r2SCAN+D4 gives bismuthinite (Bi2S3) (Pnma) a weighted surface energy of the Wulff shape of 0.36 J m-2, a Wulff area ratio A<sub>hkl</sub>/A<sub>total</sub> for the dominant form of 33 %, a flatness of the equilibrium crystal shape of 1.26, an elongation ratio of the Wulff shape of 1.41, a sphericity of the Wulff shape of 0.87 and a formation energy ΔE<sub>f</sub> for a 5 nm crystallite of -0.374 eV per atom.
r2SCAN gives the (130) surface of La3Ni2Cu9 (Immm) (no spin) a surface formation energy of 1.20 J m-2.